First-principles data

gaseous tBuCOOH, name: pivalic acid by G0W0@ωB97X-D3(BJ)//ωB97X-D3(BJ) (remark: not checked against measurements) -> electron binding energy of occupied level 12, numbered downward from the highest with degenerate levels taken together 21.6 eV, electron binding energy of occupied level 13, numbered downward from the highest with degenerate levels taken together 22.7 eV, electron binding energy of occupied level 14, numbered downward from the highest with degenerate levels taken together 26.1 eV, electron binding energy of occupied level 15, numbered downward from the highest with degenerate levels taken together 31.5 eV, electron binding energy of occupied level 16, numbered downward from the highest with degenerate levels taken together 34.1 eV